At the DD-RSH-CAM level, a silicon dopant on a magnesium site in cubic ordered Mg0.75Cd0.25Te [P-43m] (an ordered alloy) (remark: a charge may not be stable) shows an emission FWHM at 300 K for electron capture in charge state +2 of 0.38 eV.
According to DD-RSH-CAM, a boron dopant on an arsenic site in cubic ordered In0.25Al0.75As [P-43m] (an ordered alloy) (remark: not converged with the cell's size) has an emission FWHM at 300 K for electron capture in charge state -1 of 0.29 eV.